r²SCAN gives Pd3Au (space group Imm2) a permittivity at 633 nm (ε1) of -9.2 and a permittivity at 633 nm (ε2) of 19. r²SCAN predicts that Y2Cu2SnGe (space group P3m1) has a permittivity at 633 nm (ε1) of 11 and a permittivity at 633 nm (ε2) of 42.